Simulation summary

DFT (LDA) gives a two-dimensional structure of In2GaTe4 (space group P3m1, no. 156) (2-layer slab) a mean density of states in a window of roughly ±0.2 eV centred on EF of 0.468 states/eV per atom.
DFT-PBEsol gives the (100) surface of AgCuNiSn (space group Pmn21) (8.7 Å film) a mean density of states in a window of roughly ±0.2 eV centred on EF of 0.473 states/eV per atom.
DFT-PBE gives HfN (hafnium(III) nitride) (space group P63/mmc, no. 194) a mean density of states in a window of roughly ±0.2 eV centred on EF of 0.255 states/eV per atom.
DFT (LDA) predicts that the (001) surface plane of FeB (iron monoboride) (space group Cmcm, no. 63) (t_film = 7.4 Å) has a mean density of states in a window of roughly ±0.2 eV centred on EF of 0.812 states/eV per atom, a spin polarisation in the vicinity of the Fermi level of -62.63 % and a highest spin moment of any atom of 1.535 μ_B.
DFT-PBEsol predicts that the (001) surface of GaNbSi2 (space group P21) (15.0 Å film) has a mean density of states in a window of roughly ±0.2 eV centred on EF of 0.382 states/eV per atom.
vdW-DF-cx gives the (11-20) surface of AgIn (space group P-6m2) (11.1 Å film) a mean density of states in a window of roughly ±0.2 eV centred on EF of 0.375 states/eV per atom.
DFT-PBE predicts that the TiCr2Si6(001) surface (space group C222, no. 21) (t_film = 12.7 Å) (remark: doubtful) has a mean density of states in a window of roughly ±0.2 eV centred on EF of 0.606 states/eV per atom.
DFT (LDA) gives B2 CuZn a mean density of states in a window of roughly ±0.2 eV centred on EF of 0.243 states/eV per atom and a mean magnitude of the group velocity on the Fermi surface of 13.60 10⁵ m/s.
DFT-PBEsol predicts that the (10-10) surface of CsC8 (space group P6/mmm) (12.9 Å film) has a mean density of states in a window of roughly ±0.2 eV centred on EF of 0.514 states/eV per atom.
DFT-PBE gives the (100) surface of KZn2Ga2 (space group P4/nmm) (6.7 Å film) a mean density of states in a window of roughly ±0.2 eV centred on EF of 0.520 states/eV per atom.
RPBE gives the trigonal barium silicide(11-20) surface (space group P-3m1, no. 164) (t_film = 12.2 Å) a mean density of states in a window of roughly ±0.2 eV centred on EF of 0.304 states/eV per atom.
DFT (LDA) gives the TaMo(010) surface (space group Cmmm, no. 65) (t_film = 14.0 Å) a mean density of states in a window of roughly ±0.2 eV centred on EF of 0.784 states/eV per atom.
optB88-vdW predicts that a (110) thin film of LaSe (lanthanum monoselenide) (~8 Å thick) has a mean density of states in a window of roughly ±0.2 eV centred on EF of 0.613 states/eV per atom.
DFT-PBE gives the CuNiAl(100) surface (space group I4mm, no. 107) (t_film = 7.4 Å) (remark: doubtful) a mean density of states in a window of roughly ±0.2 eV centred on EF of 0.614 states/eV per atom.
DFT-PBEsol predicts that the bcc columbium(001) surface (t_film = 9.9 Å) has a mean density of states in a window of roughly ±0.2 eV centred on EF of 1.034 states/eV per atom.
DFT-PBEsol gives the RhCo(11-20) surface (space group R-3m, no. 166) (t_film = 5.2 Å) a mean density of states in a window of roughly ±0.2 eV centred on EF of 1.390 states/eV per atom, a spin polarisation in the vicinity of the Fermi level of -28.61 % and a highest spin moment of any atom of 2.001 μ_B.
DFT-PBE predicts that the (111) surface of Pd (space group Fm-3m) (13.7 Å film) has a mean density of states in a window of roughly ±0.2 eV centred on EF of 2.312 states/eV per atom.
DFT-PBEsol gives the LiC6(10-10) surface (space group P6/mmm, no. 191) (t_film = 7.5 Å) a mean density of states in a window of roughly ±0.2 eV centred on EF of 0.312 states/eV per atom.
DFT-PBEsol predicts that the Nb2WMo2(010) surface (space group Fmm2, no. 42) (t_film = 4.6 Å) has a mean density of states in a window of roughly ±0.2 eV centred on EF of 1.117 states/eV per atom.
DFT-PBEsol gives HfTaSi (space group Ima2, no. 46) a mean density of states in a window of roughly ±0.2 eV centred on EF of 0.529 states/eV per atom.
DFT-PBE gives the TiNbO4(100) surface (space group Cmmm, no. 65) (t_film = 13.2 Å) a mean density of states in a window of roughly ±0.2 eV centred on EF of 0.468 states/eV per atom.
vdW-DF-C09 predicts that a sheet of CoTe2 (space group P-3m1) (3 layers) has a mean density of states in a window of roughly ±0.2 eV centred on EF of 0.629 states/eV per atom.
DFT-PBEsol gives a sheet of 6R-TaS2 (space group R3m) (4 layers) a mean density of states in a window of roughly ±0.2 eV centred on EF of 0.576 states/eV per atom.
RPBE+D3 predicts that LaB6 (space group Pm-3m) has a mean density of states in a window of roughly ±0.2 eV centred on EF of 0.130 states/eV per atom.